1. monoclinic AuLa2S4 in P2_1/c: r2SCAN density of states effective mass for electrons 2.1 m_0, conduction band effective density of states N_c at 300 K 7.8e+19 per cm³, ΔE to next CB 0.00 eV, valence-band hole effective mass 1.6 m_0, hole density-of-states effective mass 3.7 m_0, effective density of states for holes at T = 300 K 1.8e+20 per cm³
2. monoclinic Ag6Al in C2/m: r2SCAN ε_2^inter(0.5 eV) 89, ε_2^inter(0.75 eV) 31, ε_2^inter(1 eV) 18, ε_2^inter(1.25 eV) 9.0, ε_2^inter(1.5 eV) 5.5, ε_2^inter(2 eV) 2.6
3. CrIr2Al8 in Immm: r2SCAN N(E_F) with SOC 0.12 per eV per atom, cohesive energy E_c including the spin-orbit interaction 4.65 eV/atom
4. trigonal Br6CsNpV in P312: r²SCAN+U+rVV10 density of states effective mass for electrons 18 m_0, conduction band effective density of states N_c at 300 K 1.9e+21 per cm³, spacing of the two lowest conduction bands in the spin channel of the CBM 0.10 eV, hole density-of-states effective mass 15 m_0, effective density of states for holes at T = 300 K 1.5e+21 per cm³, separation of the two highest valence bands in the VBM spin channel 0.10 eV
5. rhombohedral BiO3Sr in R3: r2SCAN rate of change of the band gap with pressure 35.8 meV/GPa, calculated hydrostatic deformation potential of the gap (dE_g/dlnV) -3.24 eV, calculated slope of the minimum direct gap vs. ln(V/V_0) -3.07 eV, K 90.5 GPa
6. monoclinic Ba2GaGeP in P2_1/m: r²SCAN+rVV10 formation enthalpy -0.87 eV/atom
7. tetragonal S5Sr4Y in I4/m: r²SCAN+rVV10 reflectivity (450 nm) 12 %, reflectivity (550 nm) 8 %, reflectivity (633 nm) 5 %, reflectivity (650 nm) 4 %
8. tetragonal CuNi5Pt2 in I4/mmm: r2SCAN electric field gradient (EFG) V_zz at copper nuclei 1.12 ×10²¹ V/m², η_Q(Cu) 0.00, magnitude of the Cu quadrupole coupling constant 5.95 MHz, Cu NQR frequency ν_NQR (highest line) 2.98 MHz
9. tetragonal OSZr: r2SCAN in-plane (ab) hole effective mass 0.47 m_0, effective hole mass along the crystallographic c axis 1.1 m_0
10. YbTi2Al20 in Fd-3m: r2SCAN electric field gradient (EFG) V_zz at ytterbium nuclei 0.00 ×10²¹ V/m², electric field gradient (EFG) V_zz at titanium nuclei -3.19 ×10²¹ V/m², η_Q(Ti) 0.00, magnitude of the Ti quadrupole coupling constant 19.0 MHz, Ti NQR frequency ν_NQR (highest line) 4.08 MHz
11. cubic Ba4Cu3O6Se in Im-3m: r2SCAN perceptual lightness L* 37, a* value 7, CIE b* -3, C*_ab 8
12. monoclinic Bi2CsK3O5 in Cm: r²SCAN shifted to the HSE06 gap index of refraction along a at a wavelength of 589 nm 1.84, refractive index at 589 nm normal to the ab plane 1.91, RI at 589 nm (along b) 1.93